Relaxed structures from a DFT study of these cases:
- the reaction Al(acnac)2* + F* + Hacnac(g) → Al(acnac)3* + HF(g) (acnac = 4-iminopent-2-en-2-olate) at a top Al atom (originally bonded to 5 F) on α-AlF3(01-12) at its fivefold site
- the reaction Al(acnac)3* → Al vacancy + Al(acnac)3(g) (acnac = 4-iminopent-2-en-2-olate) at a top Al atom (originally bonded to 5 F) on α-AlF3(01-12) at its fivefold site
- the reaction Al* + 3 F* → Al vacancy + AlF3(g) at a top Al atom (originally bonded to 5 F) on α-AlF3(01-12) at its fivefold site
- the reaction Al* + 3 F* + 3 Hacnac(g) → Al vacancy + Al(acnac)3(g) + 3 HF(g) (acnac = 4-iminopent-2-en-2-olate) at a top Al atom (originally bonded to 5 F) on α-AlF3(01-12) at its fivefold site
- the vacancy left by removing a top Al atom (originally bonded to 5 F) and 3 F on α-AlF3(01-12) at its fivefold site
- the etch reaction AlF3(s) + 3 Hacnac(g) → Al(acnac)3(g) + 3 HF(g) (acnac = 4-iminopent-2-en-2-olate) of bulk AlF3 (R-3c)
- a top Al atom (originally bonded to 5 F) carrying 2 acnac (the surface has 2 F fewer; acnac = 4-iminopent-2-en-2-olate) on α-AlF3(01-12) at its fivefold site
- a top Al atom (originally bonded to 5 F) carrying 3 acnac (the surface has 3 F fewer; acnac = 4-iminopent-2-en-2-olate) on α-AlF3(01-12) at its fivefold site

They can include metastable forms and reference structures, such as a clean host or a free molecule. Learned potentials proposed many of the starting structures, and made any amorphous part.

A slab (Al48C15F141H24N3O3), relaxed in r2SCAN+rVV10 with the first 56 atoms held:
234
Lattice="13.872 0 0 0.5614 13.8607 0 0 0 30" pbc="T T F"
F 6.68 0.451 6
F 13.616 0.451 6.001
F 3.353 3.916 6
F 10.285 3.914 6.001
F 6.958 7.379 6.001
F 13.898 7.383 6
F 3.633 10.847 6
F 10.57 10.849 6
F 1.965 0.369 7.363
F 8.901 0.369 7.363
F 3.991 1.794 7.396
F 10.927 1.794 7.397
F 5.574 3.834 7.363
F 12.509 3.834 7.362
F 0.663 5.26 7.395
F 7.6 5.259 7.396
F 2.246 7.3 7.363
F 9.181 7.299 7.362
F 4.272 8.725 7.396
F 11.207 8.725 7.395
F 5.854 10.765 7.363
F 12.791 10.765 7.363
F 0.944 12.19 7.396
F 7.88 12.19 7.396
Al 0.153 0.141 7.579
Al 7.089 0.141 7.579
Al 3.762 3.606 7.579
Al 10.697 3.606 7.58
Al 0.434 7.072 7.579
Al 7.37 7.071 7.579
Al 4.042 10.536 7.579
Al 10.978 10.537 7.579
Al 3.605 0.18 7.966
Al 10.541 0.18 7.967
Al 0.277 3.646 7.966
Al 7.214 3.645 7.967
Al 3.886 7.111 7.966
Al 10.822 7.111 7.965
Al 0.559 10.576 7.966
Al 7.494 10.576 7.966
F 6.93 1.913 8.076
F 13.866 1.913 8.076
F 2.002 3.298 8.083
F 8.938 3.297 8.086
F 3.603 5.378 8.076
F 10.539 5.378 8.075
F 5.611 6.763 8.085
F 12.546 6.763 8.082
F 7.211 8.843 8.075
F 14.147 8.843 8.077
F 2.283 10.227 8.084
F 9.219 10.228 8.083
F 3.883 12.308 8.076
F 10.819 12.308 8.077
F 5.891 13.693 8.084
F 12.827 13.693 8.084
F 11.072 3.355 9.439
F 0.817 6.799 9.417
F 7.755 6.784 9.404
F 4.427 10.256 9.406
F 1.097 13.74 9.414
F 4.103 3.371 9.486
F 11.342 10.294 9.467
F 8.009 13.745 9.469
F 3.309 0.618 9.61
F 10.221 0.577 9.616
F 6.861 4.06 9.605
F 13.864 4.095 9.609
F 3.561 7.51 9.618
F 10.497 7.566 9.601
F 7.197 11.01 9.612
F 14.121 11.009 9.612
F 9.046 4.08 10.791
F 11.225 5.501 10.82
F 5.733 7.51 10.839
F 7.884 8.936 10.838
F 4.559 12.406 10.838
F 12.393 0.604 10.854
F 0.674 2.032 10.9
F 7.608 1.993 10.926
F 12.677 7.541 10.871
F 0.969 8.95 10.858
F 2.419 11.006 10.854
F 5.474 0.595 10.959
F 2.12 4.068 11.006
F 4.266 5.471 10.97
F 9.36 10.979 10.95
F 11.52 12.417 10.961
Al 0.265 0.282 11.12
Al 0.557 7.221 11.12
Al 7.486 7.196 11.103
Al 4.166 10.672 11.113
Al 7.223 0.257 11.237
Al 10.789 3.775 11.203
Al 11.117 10.672 11.227
Al 3.744 0.271 11.329
Al 10.68 0.297 11.349
Al 3.888 3.732 11.262
Al 7.373 3.734 11.3
Al 0.387 3.765 11.33
Al 4.022 7.211 11.348
Al 10.955 7.193 11.306
Al 0.71 10.681 11.341
Al 7.634 10.662 11.332
F 3.486 2.019 11.632
F 10.405 2.043 11.585
F 5.635 3.406 11.64
F 12.541 3.418 11.59
F 7.11 5.497 11.608
F 14.025 5.529 11.618
F 2.264 6.898 11.625
F 9.202 6.885 11.593
F 10.725 8.941 11.647
F 3.769 8.978 11.589
F 5.876 10.334 11.583
F 12.849 10.322 11.614
F 7.379 12.407 11.641
F 14.322 12.444 11.614
F 2.538 13.814 11.583
F 9.513 13.785 11.638
F 7.155 7.696 12.822
F 13.787 0.764 12.854
F 10.508 4.201 12.856
F 14.121 7.701 12.859
F 3.878 11.134 12.852
F 7.015 0.642 13.015
F 7.908 3.438 13.009
F 3.609 4.121 13.022
F 11.363 6.827 13.045
F 1.159 10.399 13.046
F 10.872 11.106 12.967
F 4.659 13.788 13.025
F 11.086 0.171 13.101
F 0.659 3.531 13.127
F 4.432 7.002 13.061
F 7.956 10.333 13.053
H 10.695 2.888 14.094
F 5.822 4.303 14.147
F 11.594 9.075 14.214
F 2.106 0.723 14.254
F 4.321 2.11 14.278
F 7.942 5.621 14.296
F 9.375 7.596 14.275
F 13.044 11.158 14.274
F 1.004 5.634 14.402
Al 7.621 7.338 14.431
F 4.574 9.087 14.41
F 8.144 12.469 14.436
F 1.291 12.585 14.379
Al 0.392 0.439 14.471
Al 0.682 7.393 14.492
F 2.408 7.645 14.454
Al 4.254 10.822 14.503
F 6.005 11.028 14.518
F 9.058 0.668 14.629
Al 7.411 3.86 14.65
Al 11.156 7.49 14.7
Al 11.323 10.813 14.715
Al 3.841 0.444 14.791
Al 7.305 0.356 14.804
Al 4.18 3.848 14.786
Al 10.839 0.428 14.916
N 11.027 2.332 14.89
Al 0.82 3.853 14.864
H 11.076 4.889 14.872
Al 4.197 7.337 14.89
Al 7.81 10.734 14.85
Al 0.839 10.838 14.873
F 5.572 0.047 15.03
F 7.068 2.135 15.016
F 3.82 5.604 15.045
F 12.904 7.002 15.021
F 9.564 10.426 14.989
F 11.035 12.554 15.044
F 12.662 0.12 15.137
F 0.293 2.102 15.102
F 6.019 6.985 15.066
F 7.493 8.937 15.128
F 0.487 9.025 15.125
F 2.638 10.468 15.086
F 4.073 12.47 15.092
F 2.452 3.52 15.226
C 11.341 3.068 15.917
C 11.122 4.534 15.906
F 8.168 4.058 16.113
F 13.903 4.325 16.241
F 4.865 3.621 16.314
F 10.743 7.301 16.295
F 11.706 10.445 16.327
F 3.426 0.83 16.373
H 10.147 4.713 16.365
H 11.869 5.061 16.484
F 3.982 7.76 16.494
F 7.558 11.041 16.51
F 0.625 11.312 16.461
O 10.668 0.468 16.825
H 7.866 12.718 16.758
N 8.041 13.731 16.831
C 11.869 2.475 17.118
H 5.581 12.722 17.149
H 10.711 11.611 17.291
C 11.561 1.234 17.527
C 6.445 0.393 17.623
H 12.513 3.086 17.732
Al 9.119 0.089 17.837
O 8.818 1.949 17.868
N 10.133 12.101 17.977
C 5.907 13.326 17.993
C 6.494 1.666 18.122
H 8.902 9.434 18.136
H 10.656 9.552 18.065
C 7.687 2.426 18.195
H 6.781 4.337 18.429
H 5.058 13.855 18.412
H 13.117 13.497 18.485
H 5.599 2.08 18.564
H 8.562 4.316 18.633
C 9.787 9.793 18.673
H 6.314 12.627 18.735
C 12.094 0.591 18.754
C 7.636 3.779 18.812
C 9.627 11.266 18.857
H 12.825 1.233 19.24
H 11.295 0.368 19.469
O 8.773 0.153 19.617
H 9.83 9.274 19.629
H 7.496 3.653 19.891
C 8.913 11.725 19.995
C 8.859 13.049 20.354
H 8.493 10.988 20.665
H 6.871 0.327 21.431
C 8.254 13.498 21.642
H 8.435 0.197 22.216
H 7.885 12.666 22.238

A slab (Al48C15F141H24N3O3), relaxed in r2SCAN+rVV10 with the first 56 atoms held:
234
Lattice="13.872 0 0 0.5614 13.8607 0 0 0 30" pbc="T T F"
F 6.68 0.451 6
F 13.616 0.451 6.001
F 3.353 3.916 6
F 10.285 3.914 6.001
F 6.958 7.379 6.001
F 13.898 7.383 6
F 3.633 10.847 6
F 10.57 10.849 6
F 1.965 0.369 7.363
F 8.901 0.369 7.363
F 3.991 1.794 7.396
F 10.927 1.794 7.397
F 5.574 3.834 7.363
F 12.509 3.834 7.362
F 0.663 5.26 7.395
F 7.6 5.259 7.396
F 2.246 7.3 7.363
F 9.181 7.299 7.362
F 4.272 8.725 7.396
F 11.207 8.725 7.395
F 5.854 10.765 7.363
F 12.791 10.765 7.363
F 0.944 12.19 7.396
F 7.88 12.19 7.396
Al 0.153 0.141 7.579
Al 7.089 0.141 7.579
Al 3.762 3.606 7.579
Al 10.697 3.606 7.58
Al 0.434 7.072 7.579
Al 7.37 7.071 7.579
Al 4.042 10.536 7.579
Al 10.978 10.537 7.579
Al 3.605 0.18 7.966
Al 10.541 0.18 7.967
Al 0.277 3.646 7.966
Al 7.214 3.645 7.967
Al 3.886 7.111 7.966
Al 10.822 7.111 7.965
Al 0.559 10.576 7.966
Al 7.494 10.576 7.966
F 6.93 1.913 8.076
F 13.866 1.913 8.076
F 2.002 3.298 8.083
F 8.938 3.297 8.086
F 3.603 5.378 8.076
F 10.539 5.378 8.075
F 5.611 6.763 8.085
F 12.546 6.763 8.082
F 7.211 8.843 8.075
F 14.147 8.843 8.077
F 2.283 10.227 8.084
F 9.219 10.228 8.083
F 3.883 12.308 8.076
F 10.819 12.308 8.077
F 5.891 13.693 8.084
F 12.827 13.693 8.084
F 11.064 3.349 9.443
F 4.094 3.359 9.43
F 0.83 6.799 9.41
F 4.426 10.269 9.413
F 1.107 13.738 9.411
F 7.717 6.832 9.484
F 11.345 10.296 9.468
F 8.008 13.733 9.464
F 3.305 0.624 9.606
F 10.217 0.574 9.615
F 6.844 4.065 9.585
F 13.805 4.099 9.596
F 3.623 7.521 9.63
F 10.516 7.555 9.606
F 7.209 10.961 9.629
F 14.124 11.019 9.611
F 12.398 0.604 10.843
F 9.024 4.043 10.802
F 11.252 5.484 10.825
F 0.983 8.962 10.845
F 4.562 12.424 10.845
F 0.667 2.038 10.877
F 7.605 1.977 10.887
F 2.083 4.077 10.867
F 12.696 7.544 10.858
F 2.422 11.028 10.856
F 9.361 10.972 10.948
F 5.476 0.608 10.963
F 4.264 5.473 10.967
F 5.765 7.522 11.028
F 7.877 8.904 11.029
F 11.519 12.413 10.964
Al 0.268 0.287 11.111
Al 0.568 7.23 11.11
Al 4.167 10.686 11.122
Al 7.23 0.255 11.228
Al 3.833 3.739 11.163
Al 10.775 3.774 11.206
Al 11.117 10.662 11.231
Al 3.743 0.286 11.316
Al 10.686 0.293 11.341
Al 7.331 3.707 11.263
Al 0.367 3.774 11.303
Al 7.518 7.155 11.28
Al 10.982 7.181 11.32
Al 0.714 10.688 11.338
Al 4.033 7.226 11.375
Al 7.637 10.659 11.361
F 5.559 3.337 11.518
F 3.438 2.034 11.602
F 10.41 2.034 11.587
F 12.535 3.416 11.616
F 7.095 5.436 11.594
F 14.035 5.533 11.615
F 9.257 6.827 11.602
F 2.271 6.899 11.602
F 10.738 8.935 11.645
F 3.759 8.999 11.603
F 12.857 10.325 11.613
F 5.869 10.362 11.605
F 7.376 12.423 11.636
F 14.324 12.456 11.616
F 2.543 13.821 11.591
F 9.517 13.787 11.646
F 13.813 0.797 12.843
F 14.153 7.72 12.846
F 3.37 4.15 12.913
F 10.466 4.194 12.853
F 3.874 11.18 12.863
F 7.043 0.697 13.027
F 7.691 3.392 12.996
F 11.429 6.845 13.046
F 1.175 10.415 13.044
F 10.879 11.098 12.972
F 4.691 13.853 13.023
F 11.129 0.175 13.086
F 0.701 3.532 13.099
F 4.358 7.014 13.099
F 7.345 7.356 13.098
F 7.977 10.415 13.069
F 5.604 4.545 13.61
H 10.661 2.903 14.081
F 4.376 2.235 14.207
F 11.579 9.069 14.239
F 2.153 0.771 14.26
F 13.054 11.164 14.266
F 1.324 12.618 14.349
F 1.091 5.644 14.365
F 9.447 7.332 14.393
F 4.577 9.145 14.45
Al 0.433 0.466 14.45
Al 6.901 3.826 14.53
Al 4.122 3.994 14.525
Al 0.706 7.413 14.48
F 2.416 7.697 14.467
Al 4.269 10.884 14.513
F 6.006 11.109 14.515
F 8.153 12.501 14.45
F 9.112 0.665 14.612
Al 11.189 7.466 14.746
Al 11.33 10.809 14.727
Al 7.374 0.37 14.793
Al 3.885 0.511 14.766
Al 0.86 3.882 14.829
F 7.856 5.2 14.832
Al 10.898 0.438 14.888
N 11.035 2.358 14.868
H 10.782 4.899 14.897
Al 7.699 7.223 14.93
Al 4.202 7.4 14.919
Al 7.81 10.734 14.863
Al 0.845 10.861 14.863
F 5.622 0.193 15.021
F 12.965 6.958 14.99
F 7.465 8.995 15.036
F 9.572 10.461 15.02
F 11.077 12.571 15.027
F 12.711 0.154 15.124
F 0.353 2.129 15.097
F 7.279 2.22 15.112
F 3.779 5.62 15.089
F 5.924 6.95 15.078
F 0.491 9.051 15.118
F 2.653 10.541 15.098
F 4.109 12.558 15.109
F 2.518 3.555 15.248
F 5.522 3.825 15.749
C 11.295 3.101 15.903
C 10.976 4.551 15.915
F 13.868 4.362 16.158
F 3.545 1.015 16.335
F 11.722 10.496 16.347
H 11.754 5.123 16.41
F 10.984 7.409 16.389
F 0.635 11.376 16.441
H 10.064 4.703 16.501
F 3.909 7.776 16.524
F 7.545 11.104 16.514
F 8.041 6.981 16.557
O 10.743 0.493 16.789
H 7.875 12.765 16.765
N 8.061 13.779 16.822
C 11.88 2.527 17.092
H 5.601 12.819 17.206
H 10.684 11.651 17.272
H 7.908 4.634 17.382
C 11.642 1.267 17.485
C 6.493 0.475 17.611
O 8.838 2.068 17.595
H 12.52 3.158 17.69
Al 9.178 0.185 17.753
C 7.719 2.569 17.935
N 10.136 12.191 17.947
C 6.55 1.779 18.04
C 5.954 13.433 18.033
H 10.546 9.633 18.115
C 7.683 4.022 18.263
H 8.798 9.573 18.3
H 13.309 13.533 18.309
H 4.561 0.12 18.465
H 5.675 2.206 18.507
H 6.715 4.337 18.643
C 12.258 0.59 18.652
C 9.723 9.935 18.762
H 6.37 12.741 18.775
C 9.626 11.419 18.878
H 8.468 4.249 18.987
H 12.984 1.239 19.138
H 11.504 0.289 19.386
O 8.924 0.373 19.521
H 9.81 9.463 19.74
C 8.969 11.976 20.013
C 8.993 13.314 20.314
H 8.538 11.296 20.734
H 7.109 0.714 21.391
C 8.459 13.847 21.602
H 8.69 0.525 22.127
H 8.067 13.061 22.243

A slab (Al48C15F141H24N3O3), relaxed in r2SCAN+rVV10 with the first 56 atoms held:
234
Lattice="13.872 0 0 0.5614 13.8607 0 0 0 30" pbc="T T F"
F 6.68 0.451 6
F 13.616 0.451 6.001
F 3.353 3.916 6
F 10.285 3.914 6.001
F 6.958 7.379 6.001
F 13.898 7.383 6
F 3.633 10.847 6
F 10.57 10.849 6
F 1.965 0.369 7.363
F 8.901 0.369 7.363
F 3.991 1.794 7.396
F 10.927 1.794 7.397
F 5.574 3.834 7.363
F 12.509 3.834 7.362
F 0.663 5.26 7.395
F 7.6 5.259 7.396
F 2.246 7.3 7.363
F 9.181 7.299 7.362
F 4.272 8.725 7.396
F 11.207 8.725 7.395
F 5.854 10.765 7.363
F 12.791 10.765 7.363
F 0.944 12.19 7.396
F 7.88 12.19 7.396
Al 0.153 0.141 7.579
Al 7.089 0.141 7.579
Al 3.762 3.606 7.579
Al 10.697 3.606 7.58
Al 0.434 7.072 7.579
Al 7.37 7.071 7.579
Al 4.042 10.536 7.579
Al 10.978 10.537 7.579
Al 3.605 0.18 7.966
Al 10.541 0.18 7.967
Al 0.277 3.646 7.966
Al 7.214 3.645 7.967
Al 3.886 7.111 7.966
Al 10.822 7.111 7.965
Al 0.559 10.576 7.966
Al 7.494 10.576 7.966
F 6.93 1.913 8.076
F 13.866 1.913 8.076
F 2.002 3.298 8.083
F 8.938 3.297 8.086
F 3.603 5.378 8.076
F 10.539 5.378 8.075
F 5.611 6.763 8.085
F 12.546 6.763 8.082
F 7.211 8.843 8.075
F 14.147 8.843 8.077
F 2.283 10.227 8.084
F 9.219 10.228 8.083
F 3.883 12.308 8.076
F 10.819 12.308 8.077
F 5.891 13.693 8.084
F 12.827 13.693 8.084
F 11.078 3.352 9.437
F 0.816 6.8 9.418
F 7.756 6.784 9.404
F 4.425 10.258 9.406
F 1.096 13.744 9.416
F 4.103 3.371 9.486
F 11.34 10.292 9.467
F 8.007 13.743 9.467
F 3.307 0.616 9.611
F 10.219 0.582 9.613
F 6.856 4.065 9.601
F 13.871 4.09 9.613
F 3.559 7.51 9.617
F 10.497 7.568 9.6
F 7.202 11.003 9.615
F 14.123 11.009 9.613
F 9.049 4.078 10.774
F 11.227 5.501 10.815
F 5.733 7.508 10.836
F 7.886 8.934 10.847
F 4.556 12.407 10.843
F 12.391 0.606 10.855
F 0.674 2.034 10.913
F 7.608 1.991 10.915
F 12.678 7.542 10.87
F 0.971 8.95 10.861
F 2.419 11.008 10.858
F 5.471 0.595 10.959
F 2.123 4.069 11.023
F 4.267 5.47 10.965
F 9.359 10.977 10.958
F 11.519 12.417 10.95
Al 0.262 0.283 11.124
Al 0.558 7.221 11.121
Al 7.487 7.195 11.102
Al 4.166 10.672 11.115
Al 7.22 0.255 11.235
Al 10.79 3.776 11.196
Al 11.116 10.672 11.225
Al 3.741 0.272 11.331
Al 10.676 0.295 11.342
Al 3.894 3.732 11.262
Al 7.376 3.732 11.286
Al 0.389 3.767 11.34
Al 4.022 7.211 11.346
Al 10.957 7.193 11.303
Al 0.711 10.682 11.343
Al 7.633 10.66 11.346
F 3.487 2.021 11.633
F 10.407 2.043 11.584
F 5.642 3.404 11.639
F 12.541 3.421 11.595
F 7.116 5.493 11.608
F 14.024 5.531 11.622
F 2.264 6.896 11.625
F 9.205 6.881 11.589
F 10.727 8.94 11.647
F 3.767 8.977 11.587
F 5.873 10.331 11.582
F 12.849 10.322 11.611
F 7.375 12.407 11.639
F 14.319 12.445 11.615
F 2.534 13.818 11.588
F 9.511 13.785 11.633
F 10.503 4.202 12.848
F 7.147 7.683 12.819
F 13.778 0.764 12.861
F 14.121 7.699 12.864
F 3.884 11.13 12.857
F 7.014 0.64 13.012
F 7.928 3.433 12.985
F 3.639 4.124 13.023
F 11.371 6.823 13.04
F 1.16 10.403 13.049
F 10.882 11.115 12.961
F 4.647 13.796 13.029
F 11.075 0.159 13.095
F 0.654 3.542 13.145
F 4.429 7 13.059
F 7.937 10.343 13.069
H 10.755 2.87 14.028
F 5.857 4.292 14.178
F 9.371 7.604 14.24
F 11.597 9.078 14.205
F 2.095 0.734 14.277
F 4.327 2.106 14.285
F 7.937 5.625 14.337
F 13.047 11.163 14.272
F 0.969 5.634 14.433
Al 7.617 7.345 14.43
F 4.566 9.084 14.409
F 8.141 12.47 14.447
F 1.283 12.591 14.379
Al 0.379 0.442 14.479
Al 0.675 7.402 14.501
F 2.402 7.63 14.453
Al 4.255 10.822 14.51
F 9.037 0.665 14.639
Al 7.463 3.835 14.628
F 5.999 11.031 14.56
H 11.588 4.858 14.739
Al 11.143 7.497 14.685
Al 11.325 10.814 14.709
Al 7.289 0.34 14.805
Al 3.834 0.443 14.802
N 11.045 2.315 14.841
Al 4.199 3.843 14.785
Al 10.818 0.423 14.901
Al 0.833 3.851 14.891
Al 4.194 7.335 14.889
Al 7.816 10.746 14.895
Al 0.839 10.846 14.877
F 5.568 0.046 15.024
F 7.044 2.135 15.005
F 3.832 5.597 15.044
F 12.895 7.034 15.034
F 9.575 10.418 14.97
F 11.033 12.554 15.045
F 0.275 2.107 15.109
F 6.012 6.99 15.065
F 7.498 8.93 15.129
F 0.494 9.035 15.132
F 2.636 10.47 15.091
F 4.054 12.476 15.081
F 12.646 0.123 15.152
F 2.469 3.51 15.208
C 11.398 3.062 15.846
C 11.318 4.542 15.75
H 10.272 4.812 15.911
F 8.411 3.949 15.991
F 4.86 3.618 16.328
F 14.003 4.292 16.327
F 10.707 7.26 16.269
F 11.71 10.453 16.321
F 3.439 0.821 16.39
H 11.925 5.038 16.495
F 3.969 7.75 16.494
F 7.6 10.991 16.544
F 0.626 11.326 16.464
O 7.502 0.028 16.728
O 10.583 0.509 16.811
H 5.759 12.55 16.876
C 11.842 2.483 17.088
H 10.624 11.678 17.205
C 11.472 1.26 17.519
C 6.419 0.312 17.555
H 12.503 3.077 17.7
H 9.246 9.464 17.712
Al 9.005 0.101 17.829
C 6.016 13.078 17.786
H 9.329 2.792 17.945
H 6.322 4.231 17.933
N 10.05 12.129 17.917
N 8.65 2.041 17.97
C 6.363 1.501 18.193
C 7.441 2.453 18.21
H 10.899 9.612 18.258
H 5.119 13.457 18.268
H 6.508 12.338 18.427
H 7.995 4.504 18.512
H 12.958 13.529 18.547
C 7.122 3.858 18.577
C 9.866 9.788 18.552
H 5.45 1.748 18.717
C 11.946 0.638 18.781
C 9.61 11.241 18.784
H 12.673 1.272 19.282
H 9.613 9.193 19.427
H 11.117 0.44 19.47
O 8.594 0.07 19.597
H 6.736 3.873 19.6
C 8.903 11.62 19.952
C 8.758 12.929 20.331
H 8.546 10.843 20.611
H 6.698 0.08 21.435
C 8.139 13.322 21.631
H 8.278 0.077 22.198
H 7.848 12.458 22.225
